Computed values

crystal & case & theory & remark & result \\
\hline
Si(110), with one H on each top Si atom & etch step (*Si)(*SiH)SiF2 + HF(g) + H2O(g) → (*Si)SiF3 + *SiH2 + H2O(g) (HF breaking the Si-Si chain bond, with H2O as the proton's relay; once the site has reacted with 1 HF), 1.25 nm² cell & RPBE//r2SCAN+rVV10 & r2SCAN+rVV10 missed its lab check on barriers; a lower path may exist & activation energy E$_a$ with respect to the adsorbed reactant state 1.71 eV; barrier height relative to the separated reactants 1.33 eV; ΔE‡_rev (adsorbed products → TS) 1.50 eV \\
4H-SiC(000$\bar{1}$) with bilayer-height steps and H termination away from the reaction site & reaction CH3* + H* → CH2* + H2(g) (elimination from an adsorbed fragment; the group's H leaves with the other site's H, and its C atom bonds to that site) at an atom of a step's edge and a top atom bonded to it (Si-CH3 and C-H), surface supercell of 2.62 nm² & r2SCAN+rVV10 & not checked against measurements & energy barrier 4.43 eV; ΔE‡_rev (adsorbed products) 1.20 eV \\
clean InP(110) & reaction AsH2C(CH3)3(g) → AsHC(CH3)3* + H* (dissociative adsorption; AsHC(CH3)3 goes to the In atom and H to the P atom) at two top atoms that surface each other across a trough (bare In and bare P), 1.47 nm² cell & r2SCAN+rVV10 & this method missed its lab check on barriers & reaction barrier with respect to the adsorbed initial state 0.41 eV; E$_{TS}$ relative to the separated reactants -0.60 eV; backward energy barrier 0.24 eV \\
alpha-cristobalite SiO$_2$ (101) surface, single silanol coverage 4.9 /nm² & reaction O-H* + AlEt3 → O-AlEt2* + C2H6 (first ligand exchange), surface supercell of 1.63 nm² & r2SCAN+rVV10 & this method missed its lab check on barriers & energy barrier measured from the adsorbed state 0.54 eV; transition state energy with respect to the isolated reactants -0.80 eV; ΔE‡_rev (adsorbed products) 1.72 eV \\
otherwise H-covered Si(110) & reaction SiH2Cl2(g) → SiH2Cl* + Cl* (dissociative adsorption; SiH2Cl goes to the Ge atom and Cl to the Si atom) at two bonded surface atoms (bare Si and bare Ge), 1.25 nm² cell & HSE06-D3(BJ)//r2SCAN+rVV10 with a CCSD(T) cluster correction & r2SCAN+rVV10 missed its lab check on barriers & energy barrier measured from the adsorbed state 0.24 eV; transition state energy with respect to the isolated reactants -0.17 eV; activation energy for the back reaction 2.00 eV; overall barrier height, largest energy difference between any state and a later, higher one 0.24 eV \\
H-covered Ge(110) surface, apart from the reacting sites & reaction SiHCl3(g) → SiCl3* + H* (dissociative adsorption) at two bonded surface atoms (bare Ge and bare Ge), surface supercell of 1.36 nm² & RPBE//r2SCAN+rVV10 & r2SCAN+rVV10 missed its lab check on barriers & energy barrier measured from the adsorbed state 1.01 eV; transition state energy with respect to the isolated reactants 1.31 eV; activation energy for the back reaction 1.76 eV; overall barrier height, largest energy difference between any state and a later, higher one 1.31 eV \\
clean Mo(110) & reaction nPrCOOH → C4H7O2* + H* (by C-H scission; nPrCOOH = butanoic acid), supercell area of 1.12 nm² & optB88-vdW//r2SCAN+rVV10 & r2SCAN+rVV10 missed its lab check on barriers & reaction barrier from the adsorbed state 0.62 eV; TS energy relative to separated reactants -1.22 eV \\
a-SiOₓ (x = 1.5, Si$_{44}$O$_{66}$ model) & reaction Si-Si + HF → Si-F + H-Si of one molecule with one Si-Si bond, bond with min. E$_{TS}$ among those tested & r2SCAN+rVV10 & barely checked against measurements; the glass is a bond-switching model; probably about 0.2 eV too low, to judge by coupled cluster on molecules & barrier height from the molecule's lowest-energy configuration adjacent to the bond 0.97 eV \\
clean W(110) & reaction MoOF4 → MoF4* + O* at a full inhibitor layer of acetic acid (bound by AcOH → C2H3O2* + ½ H2; 7.4 per nm²), supercell area of 1.48 nm² & r2SCAN+rVV10 & not checked against measurements; from a constrained structure, not a true saddle; the adsorbed precursor is ionized, so this holds only at about one per cell; the inhibitors move aside, over an unknown barrier & reaction barrier from the adsorbed state 2.05 eV \\
amorphous TiO$_2$ film surface with an areal OH density of 4.1/nm² & reaction O-H* + MoO2Br2 → O-MoOBr2(OH)*, supercell area of 1.46 nm² & optB88-vdW//r2SCAN+rVV10 & r2SCAN+rVV10 missed its lab check on barriers; a higher saddle may lie on the way; an unconfirmed saddle; one patch of a glass that a learned potential made & reaction barrier from the adsorbed state 0.88 eV; TS energy relative to separated reactants -0.32 eV \\
H-passivated AlN(000$\bar{1}$) & reaction Ga(CH3)3(g) + H* → Ga(CH3)2* + CH4(g) (exchange with a surface group; the molecule's C atom bonds to the surface group's H atom, and the rest of the molecule stays on the surface) at a surface N atom, three out of four top-layer atoms carry H, 1.00 nm² simulation cell & ωB97M-V//r2SCAN+rVV10 & not checked against measurements & energy barrier measured from the adsorbed state 1.62 eV; transition state energy with respect to the isolated reactants -0.15 eV; ΔE‡_rev (adsorbed products) 0.80 eV \\
amorphous Al$_2$O$_3$ film surface with an areal OH density of 7.2/nm² & reaction O-H* + Mo(NtBu)2(NMe2)2 → O-Mo(NtBu)2(NMe2)* + HNMe2 (Mo(NtBu)2(NMe2)2 = bis(tert-butylimido)bis(dimethylamido)molybdenum) at a full inhibitor layer of butylphosphonic acid (bound by BuPO3H2 + OH* → PC4H10O3* + H2O; 5.4 per nm²), supercell area of 1.11 nm² & ωB97M-V//r2SCAN+rVV10 & not checked against measurements; crowded by its periodic images; from a constrained structure, not a true saddle; one patch of a glass that a learned potential made; the reference layer relaxed to a lower form; the slab has a lower form & reaction barrier from the adsorbed state 17.66 eV \\
a-WO$_3$ surface (4.1 OH nm⁻²) representing the native oxide of tungsten & reaction Mo(C6H6)2 → Mo(C6H6)* + C6H6, supercell area of 1.46 nm² & optB88-vdW//r2SCAN+rVV10 & r2SCAN+rVV10 missed its lab check on barriers; a lower path may exist; an electron probably moves on adsorption; from a constrained structure, not a true saddle; may be too low, as electrons probably enter the slab's coarsely sampled conduction band; one patch of a glass that a learned potential made; the adsorbed molecule is an ion & reaction barrier from the adsorbed state 0.98 eV \\
bare Pt(111) & reaction Hf(OtBu)4 → C16H35HfO4* + H* (by C-H scission; Hf(OtBu)4 = tetrakis(tert-butoxo)hafnium), 1.67 nm² cell & RPBE//r2SCAN+rVV10 & r2SCAN+rVV10 missed its lab check on barriers; its electronic state is in doubt & reaction barrier from the adsorbed state 0.85 eV; TS energy relative to separated reactants 3.09 eV \\
β-Si$_3$N$_4$(0001) slab capped with 6.0 NH$_2$/nm² and 6.0 NH/nm² & etch step (*N)SnF3 + H2O(g) → *NH + SnF3(OH)(g) (H2O breaking the last Sn-N back bond; once the site has reacted with 2 HF; Sn in place of the reacting Si atom; the site also has a dative bond to *NH; the site also has a dative bond to *NH2), in-plane cell area of 1.50 nm² & rev-vdW-DF2//r2SCAN+rVV10 & r2SCAN+rVV10 missed its lab check on barriers & activation energy E$_a$ with respect to the adsorbed reactant state 1.30 eV; barrier height relative to the separated reactants 0.79 eV; ΔE‡_rev (adsorbed products → TS) 1.66 eV; maximum energy increase from any state to any later state along the reaction path, counting desorption 2.19 eV \\
uncovered monoclinic HfO$_2$ (001) & etch step CH3Cl(g) → CH3 (on 1 O) + Cl (on 2 Hf) (CH3Cl breaking its C-Cl bond), cell area 1.06 nm² & RPBE//r2SCAN+rVV10 & not checked against measurements; the surface is metastable, as it has a lower form & energy barrier from the adsorbed state 1.78 eV; TS energy relative to separated reactants 1.71 eV; energy barrier for the back reaction 2.59 eV \\
hydroxylated bixbyite Y$_2$O$_3$(111) with 3.1 bridging OH/nm² & reaction OH* + MeSO3H → O3SMe* + H2O (surface group's replacement), surface supercell of 1.94 nm² & rev-vdW-DF2//r2SCAN+rVV10 & not checked against measurements; a barrierless path may exist; a higher saddle may lie on the way; a lower path may exist; the product isn't quite the equation's; the saddle covers only a later part of the step; the saddle may be that of another motion & activation barrier relative to the start of the reaction pathway 0.01 eV; transition state energy with respect to the isolated reactants -1.60 eV; ΔE‡_rev (adsorbed products) 0.75 eV; energetic span δE, max(E$_j$ − E$_i$) with state j after state i, desorption included 0.98 eV \\
Ti(0001) with 0.8 F per nm² on its terrace & etch step *TiF2 + *F → TiF3(g) (the Ti is an adatom, and takes F from the terrace), 1.19 nm² cell & RPBE//r2SCAN+rVV10 & not checked against measurements; its electronic state is in doubt; r2SCAN+rVV10's magnetism here may be an artefact & reaction barrier 0.61 eV; E$_a$,reverse relative to an intermediate -0.07 eV \\
hydroxylated bixbyite In2O3(111), with 3.4 bridging OH per nm² & reaction O-H* + ZnMe2 → O-ZnMe* + CH4 (first ligand exchange), 1.78 nm² cell & RPBE//r2SCAN+rVV10 & r2SCAN+rVV10 missed its lab check on barriers & activation energy from an intermediate 0.83 eV; transition state energy with respect to the isolated reactants 0.92 eV; ΔE‡_rev (adsorbed products) 0.92 eV; energetic span δE, max(E$_j$ − E$_i$) with state j after state i, desorption included 0.93 eV \\
(0001) facet of LaF$_3$ & ligand transfer F* + AlCl(CH3)2 → CH3* + AlFCl(CH3), which hands CH3 to a top La atom (originally bonded to 9 F), cell area 1.33 nm² & ωB97M-V//r2SCAN+rVV10 & r2SCAN+rVV10 missed its lab check on barriers; a higher saddle may lie on the way; a lower path may exist & energy barrier from the adsorbed state 2.26 eV; TS energy relative to separated reactants 0.34 eV; E$_a$,reverse relative to an intermediate 0.21 eV; highest overall barrier between any state and a later state, with the desorption step counted 2.96 eV \\
otherwise uncovered Si(001)-2×1 surface, one Ga atom buried just below the reacting site & reaction H* + H* → H2(g) (recombinative desorption) at neighbouring atoms of two dimers in one row (Si-H and Si-H), surface supercell of 2.36 nm² & HSE06-D3(BJ)//r2SCAN+rVV10 & r2SCAN+rVV10 missed its lab check on barriers; a bare dimer is flat rather than buckled in some state & energy barrier 2.12 eV; ΔE‡_rev (adsorbed products) 0.08 eV \\
Cu$_2$O(100) with a bridging OH density of 5.6 nm⁻², as a model of the native oxide on Cu & reaction Ru(EtCp)(dmpd) → C14H19Ru* + H* (by C-H scission; Ru(EtCp)(dmpd) = (2,4-dimethylpentadienyl)(ethylcyclopentadienyl)ruthenium), supercell area of 1.43 nm² & HSE06-D3(BJ)//r2SCAN+rVV10 & r2SCAN+rVV10 missed its lab check on barriers; crowded by its periodic images & reaction barrier from the adsorbed state 1.68 eV \\
fluorosilicate glass (SiOF) with 7 atomic percent fluorine (model composition Si$_{36}$F$_8$O$_{68}$) & reaction Si-O + HF → Si-F + H-O of one molecule with one Si-O bond, bond with min. E$_{TS}$ among those tested & rev-vdW-DF2 on r2SCAN+rVV10 geometries & barely checked against measurements; the glass is a bond-switching model; probably about 0.2 eV too low, to judge by coupled cluster on molecules; the attacked bond doesn't fully break & barrier height from the molecule's lowest-energy configuration adjacent to the bond 0.96 eV \\
model native oxide of Mo: a-MoO$_3$, 4.1 OH nm⁻² & reaction Ru(tmm)(CO)3 → Ru(tmm)(CO)2* + CO (Ru(tmm)(CO)3 = tricarbonyl(trimethylenemethane)ruthenium) at a full inhibitor layer of acetic acid (bound by AcOH + OH* → C2H3O2* + H2O; 4.1 per nm²), supercell area of 1.46 nm² & r2SCAN+rVV10 & not checked against measurements; a structure isn't fully relaxed; from a constrained structure, not a true saddle; one patch of a glass that a learned potential made; the reference layer relaxed to a lower form & reaction barrier from the adsorbed state 1.81 eV \\